Computed values

When Mg₂(Se₂O₅)(SeO₃) in P1̄ is calculated with r²SCAN shifted to the HSE06 gap, the onset of direct absorption at 1 per μm is 5.24 eV, the calculated onset above band gap is 0.01 eV, the onset of direct absorption at 10 per μm is 5.63 eV, the direct absorption at 589 nm is 0.00 per μm and the efficiency of an ideal solar cell 0.5 μm thick by direct absorption is 0.0 %. We ran r2SCAN on IrHgIn₃ in Pm3̄m and found that its mean Bader basin volume (Ir) is 26.6 Å³, its mean Bader basin volume (Hg) is 35.6 Å³ and its mean Bader basin volume (In) is 25.3 Å³. When AuTeSe in P2/c is calculated with r²SCAN+rVV10, the formation energy is -0.1 eV/atom. When Ca₈PtZn₂ in Cm is calculated with r2SCAN, the formation energy is -0.3 eV/atom. We ran r2SCAN on La₂Au₄GaAl₃ in P4̄m2 and found that its quadrupole coupling size (Ga) is 10.3 MHz and its highest NQR line (Ga) is 5.14 MHz. When La₃Rh₂Ga₄ in C2/m is calculated with r2SCAN, the unscreened plasma energy of free electrons is 2.66 eV, the least unscreened plasma energy over polarisations is 2.31 eV, the lowest plasmon is 12.86 eV, the plasmonic quality −ε1/ε2 at 633 nm is 0.13, the sunlight absorbed by an opaque piece is 43 % and the daylight through a 10 nm film is 28 %. We ran r2SCAN on Ba₂InSi in Amm2 and found that its plasma frequency is 1.81 eV, its rms Fermi velocity is 2.99 ×10⁵ m/s, its resistivity times mean free path is 46.2 ×10⁻¹⁶ Ω m², its lowest plasma frequency is 1.04 eV, its highest plasma frequency is 2.21 eV and its resistivity times mean free path along best axis is 31.9 ×10⁻¹⁶ Ω m². When MnHfSe4 in P2/m is calculated with r²SCAN+rVV10, the formation energy is -1.1 eV/atom. When Tl₃TbTm₂Se₆ in C2/m is calculated with HSE06 (remark: 4f levels left out), the calculated least direct gap is 2.12 eV, the calculated band gap with spin-orbit coupling is 1.51 eV and the calculated least direct gap with spin-orbit coupling is 1.89 eV. When Zr4NbRu5 in P4/mmm is calculated with r2SCAN, the magnetic moment is 0.0 μB/atom. We ran r2SCAN on Ca₂ZnAl in Fm3̄m and found that its volume is 25 Å³/atom. When Zr₂Au₃Zn₅ in Cmc2₁ is calculated with r2SCAN, the electrons per atom (filled shells, Zr 4d) is 3.4, the band centre from the Fermi level (filled shells, Zr 4d) is -1.99 eV, the electrons per atom (filled shells, Au 5d) is 9.7, the band centre from the Fermi level (filled shells, Au 5d) is -5.23 eV, the electrons per atom (filled shells, Zn 3d) is 10 and the band centre from the Fermi level (filled shells, Zn 3d) is -7.45 eV. When BaMg₂CoH₈ in P3̄m1 is calculated with r2SCAN, the plasma frequency is 2.75 eV, the rms Fermi velocity is 4.59 ×10⁵ m/s, the resistivity times mean free path is 30.1 ×10⁻¹⁶ Ω m², the lowest plasma frequency is 2.73 eV, the highest plasma frequency is 2.77 eV and the resistivity times mean free path along best axis is 30.1 ×10⁻¹⁶ Ω m². We ran r2SCAN on Eu₂InNbO₆ in P2₁/c and found that its other spins edge below the valence band top is 3.89 eV and its other spins edge above the conduction band bottom is 0.10 eV. We ran r²SCAN+U shifted to the HSE06 gap on FrK₂VO₄ in I4̄2m and found that its refractive index at 589 nm (across c) is 1.79 and its refractive index at 589 nm (along c) is 1.78. When Pd₄Cu₅Al in P1̄ is calculated with r2SCAN, the elastic constant (C11) is 278 GPa, the elastic constant (C12) is 109 GPa, the elastic constant (C13) is 129 GPa, the elastic constant (C22) is 273 GPa, the elastic constant (C23) is 124 GPa and the elastic constant (C33) is 267 GPa.